According to HSE06-D3(BJ)//r2SCAN+rVV10, the reaction InCl3(g) → InCl2* + Cl* (dissociative adsorption) at the two atoms of one dimer (bare Ge and bare Ge) on otherwise H-terminated Ge(001)-(2×1) (2.56 nm² supercell) (remark: not checked against measurements) has a reaction energy from separated reactants to product of -2.55 eV.
At the optB88-vdW//rev-vdW-DF2 level, the reaction Rh(EtCp)(cod)* + O* → Rh(cod)* + cyclo[C(CH2CH3)CH(O)CHCHCH]* on Rh(100) (cod: 1,5-cyclooctadiene) (remark: this method puts whole depositions too far uphill; an adsorbed state has a lower form, perhaps behind a barrier) shows a reaction energy relative to isolated adsorbed species, without coadsorbate interactions of -1.85 eV.